Simulation summary

Q: What does DFT-r2SCAN give for LaScPt2Al (I-4m2)?
A: The Pt 5d orbital occupancy per atom is 9.0, the occupied Pt 5d band center relative to the Fermi level is -3.85 eV, the Al 3p orbital occupancy per atom is 2.3 and the occupied Al 3p band center relative to the Fermi level is -3.08 eV.

Q: What does r2SCAN+rVV10 give for Sr3Pm2UP6 (C2/m)?
A: The Pm 5d orbital occupancy per atom is 2.0, the U 6d orbital occupancy per atom is 3.0, the U 5f orbital occupancy per atom is 2.7, the band center ε_5f − E_VBM of occupied U states is -0.65 eV, the P 3p orbital occupancy per atom is 4.1 and the band center ε_3p − E_VBM of occupied P states is -1.31 eV.

Q: What does DFT-r2SCAN give for BaAlGe3 (Fmm2)?
A: The Ge 4p orbital occupancy per atom is 2.9 and the occupied Ge 4p band center relative to the Fermi level is -3.22 eV.

Q: What does DFT-r2SCAN give for RhPdZnAl (P4mm)?
A: The Rh 4d orbital occupancy per atom is 8.6, the occupied Rh 4d band center relative to the Fermi level is -3.04 eV, the Pd 4d orbital occupancy per atom is 9.4, the occupied Pd 4d band center relative to the Fermi level is -3.94 eV, the Zn 3d orbital occupancy per atom is 10 and the occupied Zn 3d band center relative to the Fermi level is -7.60 eV.

Q: What does DFT-r2SCAN give for ThCu5In (Pnma)?
A: The In 5s orbital occupancy per atom is 1.2, the occupied In 5s band center relative to the Fermi level is -6.13 eV, the In 5p orbital occupancy per atom is 2.7 and the occupied In 5p band center relative to the Fermi level is -2.79 eV.

Task: estimate the r2SCAN+U result for Na2MnNpCl8 (P2/m).
Answer: Mn 3d orbital occupancy per atom 5.2, band center ε_3d − E_VBM of occupied Mn states -2.96 eV, Np 6d orbital occupancy per atom 2.1, Np 5f orbital occupancy per atom 3.8, band center ε_5f − E_VBM of occupied Np states -1.72 eV and Cl 3p orbital occupancy per atom 5.5

Task: estimate the DFT-r2SCAN result for NaEuMo2O8 (I-4).
Answer: Eu 5d orbital occupancy per atom 1.1, band center ε_5d − E_VBM of occupied Eu states -3.11 eV, Eu 4f orbital occupancy per atom 6.2, band center ε_4f − E_VBM of occupied Eu states -0.94 eV, Mo 4d orbital occupancy per atom 3.4 and band center ε_4d − E_VBM of occupied Mo states -3.90 eV

Task: estimate the r2SCAN+rVV10 result for RbCaLaBr6 (P-31c).
Answer: Rb 4p orbital occupancy per atom 6.0, band center ε_4p − E_VBM of occupied Rb states -8.68 eV, La 5d orbital occupancy per atom 1.6, La 4f orbital occupancy per atom 0.2, band center ε_4f − E_VBM of occupied La states -0.48 eV and Br 4p orbital occupancy per atom 5.6

Q: What does r2SCAN+rVV10 give for C12H8AgN3O3S (P-1)?
A: The N 2p orbital occupancy per atom is 2.9, the band center ε_2p − E_VBM of occupied N states is -5.76 eV, the H 1s orbital occupancy per atom is 0.7, the band center ε_1s − E_VBM of occupied H states is -6.38 eV, the S 3p orbital occupancy per atom is 3.7 and the band center ε_3p − E_VBM of occupied S states is -3.99 eV.

Task: estimate the DFT-r2SCAN result for La3Ti2N6 (I4/mmm).
Answer: N 2p orbital occupancy per atom 4.0 and occupied N 2p band center relative to the Fermi level -2.11 eV

Q: What does r2SCAN+rVV10 give for BaPdBiSb (Cmcm)?
A: The Ba 5p orbital occupancy per atom is 6.0, the occupied Ba 5p band center relative to the Fermi level is -13.91 eV, the Pd 4d orbital occupancy per atom is 9.4, the occupied Pd 4d band center relative to the Fermi level is -3.17 eV, the Bi 6s orbital occupancy per atom is 1.8 and the occupied Bi 6s band center relative to the Fermi level is -11.07 eV.

Task: estimate the r2SCAN+rVV10 result for Rb4ClF3 (Cmmm).
Answer: Rb 4p orbital occupancy per atom 6.0, band center ε_4p − E_VBM of occupied Rb states -7.92 eV, Cl 3p orbital occupancy per atom 5.8, band center ε_3p − E_VBM of occupied Cl states -0.33 eV, F 2p orbital occupancy per atom 5.8 and band center ε_2p − E_VBM of occupied F states -0.65 eV

Task: estimate the r2SCAN+rVV10 result for RhPdBi6 (C2/m).
Answer: Bi 6p orbital occupancy per atom 3.1 and occupied Bi 6p band center relative to the Fermi level -2.93 eV

Q: What does DFT-r2SCAN give for Bi2ZnZrO6 (R3)?
A: The Zr 4d orbital occupancy per atom is 1.8, the band center ε_4d − E_VBM of occupied Zr states is -3.25 eV, the O 2p orbital occupancy per atom is 5.0 and the band center ε_2p − E_VBM of occupied O states is -2.38 eV.

Task: estimate the r2SCAN+U result for Ba2CoInO5 (P21).
Answer: In 5p orbital occupancy per atom 0.8, band center ε_5p − E_VBM of occupied In states -2.43 eV, O 2p orbital occupancy per atom 5.2 and band center ε_2p − E_VBM of occupied O states -1.61 eV

Q: What does DFT-r2SCAN give for Pd9Cu2In (P4/mmm)?
A: The In 5p orbital occupancy per atom is 1.9 and the occupied In 5p band center relative to the Fermi level is -3.73 eV.

Q: What does r2SCAN+rVV10 give for C28H24N6NiO4S4 (P-1)?
A: The C 2p orbital occupancy per atom is 2.5, the band center ε_2p − E_VBM of occupied C states is -6.33 eV, the O 2p orbital occupancy per atom is 4.8, the band center ε_2p − E_VBM of occupied O states is -6.08 eV, the S 3p orbital occupancy per atom is 4.3 and the band center ε_3p − E_VBM of occupied S states is -3.63 eV.

Q: What does r2SCAN+rVV10 give for CsLi2ScI6 (R-3)?
A: The Cs 5p orbital occupancy per atom is 6.0, the band center ε_5p − E_VBM of occupied Cs states is -7.61 eV, the Sc 3d orbital occupancy per atom is 1.6, the I 5p orbital occupancy per atom is 5.5 and the band center ε_5p − E_VBM of occupied I states is -1.38 eV.

Task: estimate the DFT-r2SCAN result for Sr2Pd6P3 (P-62m).
Answer: Pd 4d orbital occupancy per atom 9.3, occupied Pd 4d band center relative to the Fermi level -3.21 eV, P 3p orbital occupancy per atom 3.9 and occupied P 3p band center relative to the Fermi level -4.01 eV

Task: estimate the r2SCAN+rVV10 result for C3H8Cl5N2NaO2Os (P-1).
Answer: N 2p orbital occupancy per atom 3.3, band center ε_2p − E_VBM of occupied N states -6.73 eV, H 1s orbital occupancy per atom 0.5, band center ε_1s − E_VBM of occupied H states -7.71 eV, Cl 3p orbital occupancy per atom 5.4 and band center ε_3p − E_VBM of occupied Cl states -2.94 eV

Task: estimate the DFT-r2SCAN result for VRh4CuGa2 (P4/mmm).
Answer: Ga 4s orbital occupancy per atom 1.2, occupied Ga 4s band center relative to the Fermi level -7.66 eV, Ga 4p orbital occupancy per atom 2.3 and occupied Ga 4p band center relative to the Fermi level -4.21 eV

Task: estimate the DFT-r2SCAN result for Y2Au2Sn (P42/mnm).
Answer: Sn 5p orbital occupancy per atom 3.0 and occupied Sn 5p band center relative to the Fermi level -2.68 eV

Q: What does DFT-r2SCAN give for Ba5Ga6O14 (Cmc21)?
A: The Ba 5p orbital occupancy per atom is 5.9, the band center ε_5p − E_VBM of occupied Ba states is -10.34 eV, the Ga 4s orbital occupancy per atom is 0.5, the band center ε_4s − E_VBM of occupied Ga states is -5.05 eV, the Ga 4p orbital occupancy per atom is 0.8 and the band center ε_4p − E_VBM of occupied Ga states is -2.80 eV.

Task: estimate the DFT-r2SCAN result for ZnGaAl3 (P21/m).
Answer: Zn 3d orbital occupancy per atom 9.9, occupied Zn 3d band center relative to the Fermi level -7.97 eV, Ga 4s orbital occupancy per atom 1.2, occupied Ga 4s band center relative to the Fermi level -5.78 eV, Ga 4p orbital occupancy per atom 2.2 and occupied Ga 4p band center relative to the Fermi level -4.18 eV